Simulation summary

formula	space group	theory	result
AuInTe₂	#156	AM05	N(E) within ~0.2 eV of EF 0.233 states/eV per atom
CaCu₂Ge₂	#139	DFT (PBEsol)	N(E) within ~0.2 eV of EF 0.304 states/eV per atom; polarization-averaged intraband plasma energy 6.016 eV; intraband plasma energy for polarisation parallel to the basal plane 5.420 eV; unscreened plasma frequency along c 7.058 eV; direction-averaged ρλ 12.31 10⁻¹⁶ Ω m²; ρ0λ within the basal plane 14.62 10⁻¹⁶ Ω m²